First-principles data

At the harmonic transition-state theory on r2SCAN+rVV10//rev-vdW-DF2 level, Al(CH₃)Cl₂(ads) → Al(CH₃)Cl(ads) + Cl(ads) on the Rh(211) surface (remark: the same calculation in rev-vdW-DF2 missed its lab check on barriers; the slab's lower magnetic state isn't used) shows a log10 of the forward rate constant in s⁻¹ at 200 °C of 11.7, a log10 of the forward rate constant in s⁻¹ at 300 °C of 11.8, a log10 of the forward rate constant in s⁻¹ at 400 °C of 11.9, a 300 °C reverse rate constant per site at unit coverages, log10(k/s⁻¹) of 8.8 and a log10 of the reactive sticking probability at 300 °C of 0.0.
At the harmonic transition-state theory on rev-vdW-DF2 level, CH₃CHC(O)CHCCHC(ads) → CH₂CHC(O)CHCCHC(ads) + H(ads) on the Ru(0001) surface (remark: this method missed its lab check on barriers) shows a log10 of the forward rate constant in s⁻¹ at 200 °C of 10.3, a log10 of the forward rate constant in s⁻¹ at 300 °C of 10.8, a log10 of the forward rate constant in s⁻¹ at 400 °C of 11.1 and a 300 °C reverse rate constant per site at unit coverages, log10(k/s⁻¹) of 5.3.
At the harmonic transition-state theory on r2SCAN+rVV10//rev-vdW-DF2 level, IrH(CO)₂(ads) → Ir(CO)₂(ads) + H(ads) on the Ir(111) surface (remark: the same calculation in rev-vdW-DF2 missed its lab check on barriers) shows a log10 of the forward rate constant in s⁻¹ at 200 °C of 10.9, a log10 of the forward rate constant in s⁻¹ at 300 °C of 11.1, a log10 of the forward rate constant in s⁻¹ at 400 °C of 11.4 and a 300 °C reverse rate constant per site at unit coverages, log10(k/s⁻¹) of 11.3.
According to harmonic transition-state theory on RPBE//rev-vdW-DF2, the reaction Cu(acac)2* → Cu(acac)* + acac* on Al-terminated θ-CuAl2(001) (acac: acetylacetonate) (remark: a bond is so stretched that an adsorbate may be little more than its pieces; the saddle has no imaginary mode on a rigid slab; the surface itself rearranges; it probably has a faster way to split) has a log10 of the forward rate constant in s⁻¹ at 200 °C of 11.0, a log10 of the forward rate constant in s⁻¹ at 300 °C of 11.2 and a log10 of the forward rate constant in s⁻¹ at 400 °C of 11.4.
According to harmonic transition-state theory on r2SCAN+rVV10//rev-vdW-DF2, the reaction Ni(CO)4* → Ni(CO)3* + CO* on Al/Ni-terminated NiAl(110) precovered with 5.3 CH3 per nm² (0.94 nm² cell) (remark: the same calculation in rev-vdW-DF2 missed its lab check on clean surfaces' barriers; the layer rearranges into a lower form than its reference; counts from the reactant's rearranged layer; the top may be too high, as its layer is in a higher form than the reactant's; may be too fast, as any rise to the separated fragments isn't counted) has a log10 of the forward rate constant in s⁻¹ at 200 °C of 11.1, a log10 of the forward rate constant in s⁻¹ at 300 °C of 10.9 and a log10 of the forward rate constant in s⁻¹ at 400 °C of 10.8.
According to harmonic transition-state theory on RPBE//rev-vdW-DF2, the reaction CO2* → CO* + O* on Mo(111) has a log10 of the forward rate constant in s⁻¹ at 200 °C of 3.7, a log10 of the forward rate constant in s⁻¹ at 300 °C of 5.4, a log10 of the forward rate constant in s⁻¹ at 400 °C of 6.5, a 300 °C reverse rate constant per site at unit coverages, log10(k/s⁻¹) of 2.5 and a log10 of the reactive sticking probability at 300 °C of -0.2.
At the harmonic transition-state theory on rev-vdW-DF2 level, bond cleavage in Mo(NH₃)F₂* yielding Mo(NH₂)F₂* and H* on the Mo/N-terminated (001) facet of β-phase Mo₂N (remark: this method missed its lab check on barriers) shows a log10 of the forward rate constant in s⁻¹ at 200 °C of 3.9, a log10 of the forward rate constant in s⁻¹ at 300 °C of 5.4, a log10 of the forward rate constant in s⁻¹ at 400 °C of 6.4 and a 300 °C reverse rate constant per site at unit coverages, log10(k/s⁻¹) of -0.5.
At the harmonic transition-state theory on r2SCAN+rVV10//rev-vdW-DF2 level, TaCl₅* + SiCl₃* → TaCl₄* + SiCl₄* on TaSi₂(101̄2) (Si termination) (remark: the same calculation in rev-vdW-DF2 missed its lab check on barriers; the surface itself rearranges; the barrier may be far too high, as the path may not begin at the reactant's lowest pose; further bonds break past the saddle) shows a lg(k_f/s⁻¹) at 200 °C, site-normalised, unit coverages of -5.1, a lg(k_f/s⁻¹) at 300 °C, site-normalised, unit coverages of -2.1, a lg(k_f/s⁻¹) at 400 °C, site-normalised, unit coverages of 0.0 and a 300 °C reverse rate constant per site at unit coverages, log10(k/s⁻¹) of 1.9.
At the harmonic transition-state theory on rev-vdW-DF2 level, the reaction SiH4* → SiH3* + H* on Si-terminated tetragonal MoSi2(112) (remark: this method missed its lab check on barriers) shows a log10 of the forward rate constant in s⁻¹ at 200 °C of 6.4, a log10 of the forward rate constant in s⁻¹ at 300 °C of 7.2, a log10 of the forward rate constant in s⁻¹ at 400 °C of 7.7, a 300 °C reverse rate constant per site at unit coverages, log10(k/s⁻¹) of -1.0 and a log10 of the reactive sticking probability at 300 °C of -4.5.
At the harmonic transition-state theory on rev-vdW-DF2 level, AlCl₂I* dissociation to AlCl₂* + I* on the Al₃Sc(111) surface exposing both Al and Sc (remark: this method missed its lab check on barriers) shows a log10 of the forward rate constant in s⁻¹ at 200 °C of 11.7, a log10 of the forward rate constant in s⁻¹ at 300 °C of 11.9, a log10 of the forward rate constant in s⁻¹ at 400 °C of 12.0, a 300 °C reverse rate constant per site at unit coverages, log10(k/s⁻¹) of 10.4 and a log10 of the reactive sticking probability at 300 °C of 0.0.
At the harmonic transition-state theory on r2SCAN+rVV10//rev-vdW-DF2 level, CH₂NC(ads) → CH₂(ads) + CN(ads) on W(110) (remark: the same calculation in rev-vdW-DF2 missed its lab check on barriers) shows a log10 of the forward rate constant in s⁻¹ at 200 °C of 7.8, a log10 of the forward rate constant in s⁻¹ at 300 °C of 8.8, a log10 of the forward rate constant in s⁻¹ at 400 °C of 9.5 and a 300 °C reverse rate constant per site at unit coverages, log10(k/s⁻¹) of -7.1.
At the harmonic transition-state theory on RPBE//rev-vdW-DF2 level, the reaction Ta(HF)(NH)F2* → Ta(NH)F2* + HF* on N-terminated ε-TaN(10-11) (remark: freeing the products takes more than this barrier; a reactant or product has no intact minimum) shows a log10 of the forward rate constant in s⁻¹ at 200 °C of 10.2, a log10 of the forward rate constant in s⁻¹ at 300 °C of 10.6 and a log10 of the forward rate constant in s⁻¹ at 400 °C of 10.9.
According to harmonic transition-state theory on rev-vdW-DF2, the reaction chain-C6* → CCCCC* + C* on Ni/Si-terminated NiSi(111) (chain-C6: a chain of bare carbon atoms) (remark: this method missed its lab check on barriers; the surface itself rearranges) has a log10 of the forward rate constant in s⁻¹ at 200 °C of -4.8, a log10 of the forward rate constant in s⁻¹ at 300 °C of -1.4, a log10 of the forward rate constant in s⁻¹ at 400 °C of 1.0 and a 300 °C reverse rate constant per site at unit coverages, log10(k/s⁻¹) of -0.6.
According to harmonic transition-state theory on RPBE//rev-vdW-DF2, the dissociation of adsorbed H₂ to 2 adsorbed H atoms on the Si termination of PtSi(011) (cell with b < a < c) has a log10 of the forward rate constant in s⁻¹ at 200 °C of 5.4, a log10 of the forward rate constant in s⁻¹ at 300 °C of 6.1, a log10 of the forward rate constant in s⁻¹ at 400 °C of 6.6, a 300 °C reverse rate constant per site at unit coverages, log10(k/s⁻¹) of -0.9 and a log10 of the reactive sticking probability at 300 °C of -6.2.
According to harmonic transition-state theory on rev-vdW-DF2, the reaction Co(tmeda)Cl2* → Co(CH3N(CH2)CH2CH2N(CH3)CH3)Cl2* + H* on Si-terminated CoSi2(111) (tmeda: tetramethylethylenediamine) (remark: this method missed its lab check on barriers) has a log10 of the forward rate constant in s⁻¹ at 200 °C of 3.9, a log10 of the forward rate constant in s⁻¹ at 300 °C of 5.4, a log10 of the forward rate constant in s⁻¹ at 400 °C of 6.5, a 300 °C reverse rate constant per site at unit coverages, log10(k/s⁻¹) of 3.2 and a log10 of the reactive sticking probability at 300 °C of 0.0.
According to harmonic transition-state theory on optB88-vdW//rev-vdW-DF2, cyclo[CCCH₂CHCHCHCHCH]* + * → cyclo[CCCH₂CHCHCCHCH]* + H* on IrAl(110) (Al/Ir-terminated) (remark: the same calculation in rev-vdW-DF2 missed its lab check on barriers) has a log10 of the forward rate constant in s⁻¹ at 200 °C of -0.9, a log10 of the forward rate constant in s⁻¹ at 300 °C of 1.6, a log10 of the forward rate constant in s⁻¹ at 400 °C of 3.4 and a 300 °C reverse rate constant per site at unit coverages, log10(k/s⁻¹) of 2.7.
According to harmonic transition-state theory on RPBE//rev-vdW-DF2, splitting of surface-bound SiClOC(CH₃)(CHC(CH₃)(O)) into acac* and SiCl* on the Co/Si-terminated (100) facet of CoSi (acac: acetylacetonate) (remark: the saddle has no imaginary mode on a rigid slab) has a log10 of the forward rate constant in s⁻¹ at 200 °C of 9.0, a log10 of the forward rate constant in s⁻¹ at 300 °C of 9.8, a log10 of the forward rate constant in s⁻¹ at 400 °C of 10.3 and a 300 °C reverse rate constant per site at unit coverages, log10(k/s⁻¹) of 10.3.
According to harmonic transition-state theory on optB88-vdW//rev-vdW-DF2, MoF₆* + SiI₃* → MoF₅* + SiFI₃* on Mo₃Si(110) (Si termination) (remark: the same calculation in rev-vdW-DF2 missed its lab check on barriers; further bonds break past the saddle) has a lg(k_f/s⁻¹) at 200 °C, site-normalised, unit coverages of -2.9, a lg(k_f/s⁻¹) at 300 °C, site-normalised, unit coverages of -0.3, a lg(k_f/s⁻¹) at 400 °C, site-normalised, unit coverages of 1.5 and a 300 °C reverse rate constant per site at unit coverages, log10(k/s⁻¹) of -7.9.
According to harmonic transition-state theory on rev-vdW-DF2, Ti(N(CH₃)₂)2Cl₂* + AlH(CH₃)₂* → Ti(N(CH₃)₂)2Cl* + AlH(CH₃)₂Cl* on the Al-terminated Al₃Ti(110) surface (remark: this method missed its lab check on barriers; the program warned about an electronic state) has a lg(k_f/s⁻¹) at 200 °C, site-normalised, unit coverages of 6.8, a lg(k_f/s⁻¹) at 300 °C, site-normalised, unit coverages of 7.9, a lg(k_f/s⁻¹) at 400 °C, site-normalised, unit coverages of 8.7 and a 300 °C reverse rate constant per site at unit coverages, log10(k/s⁻¹) of 6.6.
At the harmonic transition-state theory on r2SCAN+rVV10//rev-vdW-DF2 level, CF₂(ads) → CF(ads) + F(ads) on the Cu(111) surface (remark: the same calculation in rev-vdW-DF2 missed its lab check on barriers) shows a log10 of the forward rate constant in s⁻¹ at 200 °C of 6.6, a log10 of the forward rate constant in s⁻¹ at 300 °C of 7.7, a log10 of the forward rate constant in s⁻¹ at 400 °C of 8.6 and a 300 °C reverse rate constant per site at unit coverages, log10(k/s⁻¹) of 2.8.
According to harmonic transition-state theory on optB88-vdW//rev-vdW-DF2, the surface step Ti(CH₃)Cl₃* + H* → Ti(CH₃)Cl₂* + HCl* on γ-TiAl(110) terminated by Al (remark: the same calculation in rev-vdW-DF2 missed its lab check on barriers) has a lg(k_f/s⁻¹) at 200 °C, site-normalised, unit coverages of -9.1, a lg(k_f/s⁻¹) at 300 °C, site-normalised, unit coverages of -4.9, a lg(k_f/s⁻¹) at 400 °C, site-normalised, unit coverages of -2.0 and a 300 °C reverse rate constant per site at unit coverages, log10(k/s⁻¹) of 11.7.
According to harmonic transition-state theory on RPBE//rev-vdW-DF2, scission of SiClF* into SiCl* and F* on the (011) face of IrSi terminated by Si (axes b < a < c) has a log10 of the forward rate constant in s⁻¹ at 200 °C of 8.4, a log10 of the forward rate constant in s⁻¹ at 300 °C of 9.2, a log10 of the forward rate constant in s⁻¹ at 400 °C of 9.7 and a 300 °C reverse rate constant per site at unit coverages, log10(k/s⁻¹) of 7.9.
At the harmonic transition-state theory on optB88-vdW//rev-vdW-DF2 level, the reaction SiHCH3* → CH3* + SiH* on Si-terminated C49-TiSi2(021) (axes a < c < b) (remark: the same calculation in rev-vdW-DF2 missed its lab check on barriers) shows a log10 of the forward rate constant in s⁻¹ at 200 °C of 0.0, a log10 of the forward rate constant in s⁻¹ at 300 °C of 2.2, a log10 of the forward rate constant in s⁻¹ at 400 °C of 3.8 and a 300 °C reverse rate constant per site at unit coverages, log10(k/s⁻¹) of -0.8.
At the harmonic transition-state theory on RPBE//rev-vdW-DF2 level, the reaction BBB* → B2* + B* on Al-terminated Al3Ta(110) shows a log10 of the forward rate constant in s⁻¹ at 200 °C of -4.6, a log10 of the forward rate constant in s⁻¹ at 300 °C of -1.5, a log10 of the forward rate constant in s⁻¹ at 400 °C of 0.7 and a 300 °C reverse rate constant per site at unit coverages, log10(k/s⁻¹) of 6.7.
According to harmonic transition-state theory on rev-vdW-DF2, Pt(CH₂CHCH₂)(ads) → Pt(CH₂CHCH)(ads) + H(ads) on the Pt(111) surface (remark: this method missed its lab check on barriers; the barrier may be too low, as DFT didn't follow the whole path) has a log10 of the forward rate constant in s⁻¹ at 200 °C of 6.7, a log10 of the forward rate constant in s⁻¹ at 300 °C of 7.8, a log10 of the forward rate constant in s⁻¹ at 400 °C of 8.6 and a 300 °C reverse rate constant per site at unit coverages, log10(k/s⁻¹) of 8.7.
At the harmonic transition-state theory on optB88-vdW//rev-vdW-DF2 level, CH₃CH₂CH₂C* dissociation to CH₃CH₂CHC* + H* on the RhAl(110) surface exposing both Al and Rh (remark: the same calculation in rev-vdW-DF2 missed its lab check on barriers) shows a log10 of the forward rate constant in s⁻¹ at 200 °C of 8.2, a log10 of the forward rate constant in s⁻¹ at 300 °C of 8.9, a log10 of the forward rate constant in s⁻¹ at 400 °C of 9.4 and a 300 °C reverse rate constant per site at unit coverages, log10(k/s⁻¹) of 6.4.
According to harmonic transition-state theory on r2SCAN+rVV10//rev-vdW-DF2, *CH₃CO + *O → *CH₂CO + *OH on Ni(111) (remark: the same calculation in rev-vdW-DF2 missed its lab check on barriers; the barrier may be too low, as DFT didn't follow the whole path) has a lg(k_f/s⁻¹) at 200 °C, site-normalised, unit coverages of 3.0, a lg(k_f/s⁻¹) at 300 °C, site-normalised, unit coverages of 4.6, a lg(k_f/s⁻¹) at 400 °C, site-normalised, unit coverages of 5.8 and a 300 °C reverse rate constant per site at unit coverages, log10(k/s⁻¹) of 5.5.
At the harmonic transition-state theory on r2SCAN+rVV10//rev-vdW-DF2 level, SiHCl(ads) → SiH(ads) + Cl(ads) on the Co(0001) surface (remark: the same calculation in rev-vdW-DF2 missed its lab check on barriers) shows a log10 of the forward rate constant in s⁻¹ at 200 °C of 12.1, a log10 of the forward rate constant in s⁻¹ at 300 °C of 12.1, a log10 of the forward rate constant in s⁻¹ at 400 °C of 12.2 and a 300 °C reverse rate constant per site at unit coverages, log10(k/s⁻¹) of 7.5.
At the harmonic transition-state theory on rev-vdW-DF2 level, Ti(NH₂)I* dissociation to Ti(NH₂)* + I* on the TiN(100) surface exposing both N and Ti (remark: this method missed its lab check on barriers) shows a log10 of the forward rate constant in s⁻¹ at 200 °C of -1.8, a log10 of the forward rate constant in s⁻¹ at 300 °C of 0.9, a log10 of the forward rate constant in s⁻¹ at 400 °C of 2.8 and a 300 °C reverse rate constant per site at unit coverages, log10(k/s⁻¹) of 13.1.